| formula | space group | case | functional | remark | result |
|---|---|---|---|---|---|
| Ag2 Ge1 S4 Sb1 | Pmn21 | substitutional N impurity at the S site (N_{S}) (site 2 of 3), 1/16 substitution | SOGGA | doubtful: the cells may differ in a second way, such as a distortion that only some of them made, so their differences needn't come from the stated change | average DOS within approximately ±0.4 eV of the Fermi level 0.141 states/eV per atom |
| CsLiCdTe2 | I-4m2 | (100) surface, 9.2 Å film | DFT (r2SCAN) | - | IP 5.1 eV |
| silicon phosphide (SiP) | R-3m | 2D form, 1-layer | HSE06+D3 | - | mean nearest-neighbor separation 2.256 Å; geometric thickness (center to center of the outermost atoms) 4.308 Å; cell parameter a 3.512 Å |
| Ag7 Au3 Zn1 | P3 | - | mBEEF | doubtful | average DOS within approximately ±0.4 eV of the Fermi level 0.239 states/eV per atom |
| LaAuIn3 | Fmm2 | - | DFT-PBEsol | - | volume 25 Å^3/atom |
| Pt1 Te4 Ti1 | P-3m1 | - | optB88-vdW | - | average DOS within approximately ±0.4 eV of the Fermi level 0.523 states/eV per atom |
| (001) Ca1 Ir4 Si2 surface | P42/mnm | 5.7 Å thick film | DFT-PBEsol | - | work function Φ 4.7 eV |
| Ba2 La1 O6 Ta1 | C2/m | substitutional Mo impurity at the Ta site (Mo_{Ta}), 1/4 substitution | EV93 | - | M_tot per cell 1.002 Bohr magnetons; maximum atom-resolved spin moment 0.795 Bohr magnetons |